crystal & space group & case & method & remark & isotropic ⁷³Ge hyperfine coupling a [MHz] & axial ⁷³Ge hyperfine coupling b (A∥ = a + 2b) [MHz] \\
\hline
zincblende Si₀.₅Ge₀.₅ & - & point defect v_Ge, an ordered alloy, charge -3, spin 1/2, about C2v symmetry, nucleus: Ge with 4 Si at 2.41 to 2.56 Å, 2.56 Å from the atom with the most spin, mean of 2 alike & PBEsol on HSE06 geometries & a lower, rearranged state exists; the state is in doubt; the isotropic part lacks core polarization & -43.7 & -2.75 \\
diamond-cubic Ge & Fd-3m & vacancy of Ge next to a vacancy of Ge, at the measured lattice, charge -1, spin 1/2, about Cs symmetry, nucleus: Ge with 3 Ge at 2.47 to 2.54 Å, 4.49 Å from the atom with the most spin, mean of 2 alike & HSE06 & this charge is never the stable one; may be spin-contaminated; the isotropic part lacks core polarization & -23.2 & -1.00 \\
argutite (germanium(IV) oxide) & - & point defect v_Ge, charge -1, spin 1/2, about Cs symmetry, nucleus: Ge with 6 O at 1.77 to 1.96 Å, 3.48 Å from the atom with the most spin, mean of 2 alike & DD-PBE0 on HSE06 geometries & the state is in doubt; the isotropic part lacks core polarization & -0.61 & -0.11 \\